TbAgTe2 (P-421m), (100) surface, 3.5 Å film by DFT (PBEsol) (remark: not the ground state) -> E_surf 0.6 J m⁻²
V4WRu (Cmmm), (100) surface, 8.4 Å film by r²SCAN+SOC -> E_surf 3.1 J m⁻²
tetragonal FeCoNi3 (#107), (100) surface plane, 3.7 Å thick by hybrid DFT (HSE06) (remark: doubtful: it includes the strain energy of another functional's geometry) -> E_surf 1.9 J m⁻²
NaCl-type plutonium monoarsenide, (001) surface plane, 11.5 Å thick by PET-OMat-S (machine-learned potential) -> E_surf 0.8 J m⁻²
UIrAl (P-62m), (10-10) surface, 11.8 Å film by DFT (r2SCAN) (remark: doubtful: it includes the strain energy of another functional's geometry) -> E_surf 1.7 J m⁻²
monoclinic CaSc2Zn9 (#12), (100) surface plane, 4.3 Å thick by hybrid DFT (HSE06) (remark: doubtful: it includes the strain energy of another functional's geometry) -> E_surf 1.2 J m⁻²
tetragonal AcZnAsO (#129), (101) surface plane, 11.3 Å thick by DFT (PBEsol) -> E_surf 0.8 J m⁻²
rhombohedral Co3Pt3Ni (#160), (11-20) surface plane, 6.6 Å thick by DFT (r2SCAN) -> E_surf 2.1 J m⁻²
monoclinic CaY3Bi4 (#13), (010) surface plane, 8.8 Å thick by DFT (r2SCAN) -> E_surf 0.8 J m⁻²
monoclinic Ca2Ru3O8 (#12), (110) surface plane, 14.9 Å thick by DFT (r2SCAN) -> E_surf 1.1 J m⁻²
tetragonal BaGaAlTe4 (#125), (100) surface plane, 16.8 Å thick by BEEF-vdW -> E_surf 0.2 J m⁻²
rhombohedral AgCu3Ni2Sn2 (#166), (11-20) surface plane, 8.6 Å thick by DFT (PBEsol) -> E_surf 1.1 J m⁻²
monoclinic PtPd5 (#12), (100) surface plane, 4.5 Å thick by DFT-LDA (remark: doubtful: it includes the strain energy of another functional's geometry) -> E_surf 2.1 J m⁻²
RuWO5 (Pmma), (100) surface, 7.7 Å film by HSE03 (remark: doubtful: it includes the strain energy of another functional's geometry) -> E_surf 0.9 J m⁻²
rhombohedral Ru2CoNi (#166), (11-20) surface plane, 7.8 Å thick by MACE-MPA-0 (machine-learned potential) -> E_surf 2.4 J m⁻²
tetragonal TiNi2Al5 (#139), (100) surface plane, 9.8 Å thick by SG4 (remark: doubtful: it includes the strain energy of another functional's geometry) -> E_surf 2.0 J m⁻²
RaAg2SnS4 (I222), (010) surface, 14.5 Å film by HSE12s (remark: doubtful: it includes the strain energy of another functional's geometry) -> E_surf 0.2 J m⁻²
NaAsS2 (C2/c), (001) surface, 11.0 Å film by PET-OMat-S (machine-learned potential) -> E_surf 0.1 J m⁻²
hexagonal Sc3Zr (#194), (0001) surface plane, 10.1 Å thick by DFT (r2SCAN) -> E_surf 1.4 J m⁻²
Au5Cu3 (P4/mmm), (110) surface, 8.0 Å film by EAM (force field) -> E_surf 1.2 J m⁻²
tetragonal BaZn2AsSb (#129), (100) surface plane, 4.8 Å thick by DFT (r2SCAN) -> E_surf 0.5 J m⁻²
rhombohedral BaCu2Al (#166), (11-20) surface plane, 12.8 Å thick by BEEF-vdW (remark: doubtful: it includes the strain energy of another functional's geometry) -> E_surf 0.9 J m⁻²
cubic TiRhCoZn (#216), (110) surface plane, 10.4 Å thick by r²SCAN+rVV10 -> E_surf 2.7 J m⁻²
monoclinic Ag2HgGeSSe3 (#8), (010) surface plane, 16.6 Å thick by DFT (PBEsol) -> E_surf 0.3 J m⁻²
alpha-HGaO2 (#62), (010) surface plane, 7.4 Å thick by DFT (PBEsol) -> E_surf 1.4 J m⁻²
tetragonal Pt3Pd2 (#139), (110) surface plane, 3.9 Å thick by N12 (remark: doubtful: it includes the strain energy of another functional's geometry) -> E_surf 2.0 J m⁻²
K3F2Br (Immm), (100) surface, 4.3 Å film by r²SCAN+SOC (remark: doubtful: it includes the strain energy of another functional's geometry) -> E_surf 0.3 J m⁻²
orthorhombic silver antimony disulfide (AgSbS2) (#62), (100) surface plane, 12.3 Å thick by r²SCAN+D3(BJ)-ATM+SOC (remark: doubtful: it includes the strain energy of another functional's geometry) -> E_surf 0.5 J m⁻²
tetragonal HfV2Ga4 (#139), (101) surface plane, 16.0 Å thick by HSEsol (remark: doubtful: it includes the strain energy of another functional's geometry) -> E_surf 1.9 J m⁻²
orthorhombic LaPtGa2 (#63), (100) surface plane, 8.7 Å thick by optB88-vdW (remark: doubtful: it includes the strain energy of another functional's geometry) -> E_surf 1.3 J m⁻²
Mn3Fe2Co2 (R3m), (11-20) surface, 6.0 Å film by MEAM (force field) -> E_surf 1.9 J m⁻²
tetragonal Ga4NPAs2 (#121), (100) surface plane, 8.0 Å thick by PET-OMat-S (machine-learned potential) -> E_surf 1.0 J m⁻²